[ωB97M-V//ωB97X-D3(BJ)] gas-phase dissociative ionization e⁻ + GaMe2(OSiMe3) → GaMe2⁺ + OSiMe3 + 2 e⁻ (remark: not checked against measurements): thermochemical threshold energy at 0 K = 10.72 eV
[ωB97M-V//ωB97X-D3(BJ)] unimolecular decomposition SeOCl⁻ → O + SeCl⁻ in vacuum (remark: not checked against measurements; a ground state's spin is unsure): dissociation energy at 0 K = 3.57 eV
[G₀W₀@r2SCAN + r2SCAN relaxation energies] rutile MgF2 (space group P42/mnm), Ta on Mg's site (remark: spin-orbit coupling matters here, and is left out; less sure for a partly filled d or f shell; an unsure finite-size correction; the host's gap may be too narrow; not converged with the cell's size; not checked against measurements): transition level above valence band (+3/+2) = 4.50 eV
[PBE0-D3(BJ)//ωB97X-D3(BJ)] the gas-phase dissociative ionization e⁻ + IrO2Cl → IrOCl + O⁺ + 2 e⁻ (remark: not checked against measurements): thermochemical threshold energy at 0 K = 18.60 eV
[r2SCAN] diamond-cubic germanium (space group Fd3̄m), arsenic–hydrogen defect pair (As_Ge–Hᵢ), at the measured lattice, charge 0, atom: Ge with 1 H at 1.60 Å, 3 Ge at 2.42 Å and 1 As at 3.05 Å, 1.6 Å from the defect: Bader charge of Ge (ground state) = 0.27 e, change in the Bader charge of Ge (from the perfect crystal) = 0.27 e
[RPBE] body-centered cubic tungsten, silver–vacancy pair (Ag_W–v_W), at the global minimum of its migration energy profile (remark: the same calculation in PBEsol missed its lab check): relaxation volume = -4.5 Å³
[r2SCAN+rVV10] BaTiO₃ (perovskite, 8 f.u.) with 1 Mg-for-Ti and 2 Ta-for-Ti substitutions, lowest-energy arrangement identified, zero stress, space group Cm (No. 8) (remark: not checked against measurements): share of O in the valence band edge = 0.98, share of Ti in the conduction band edge = 0.76, share of Ta in the conduction band edge = 0.14, share of O in the conduction band edge = 0.08
[r2SCAN on r2SCAN+rVV10 geometries] adsorbate-free (111) surface of CoSi₂ with Si/Co/Si as its top three atomic layers, surface Co atom (bonded to 7 Si, and to Al of the adsorbate; 0.6 Å below the adsorbate-free surface's top heavy atom) beside intact adsorbed AlMe2Cl, at a coverage of 0.91/nm² (remark: at best metastable, as a reacted form is lower): Bader charge of Co (ground state) = -1.50 e, Bader charge of Co (with the core hole, counting its charge) = -1.15 e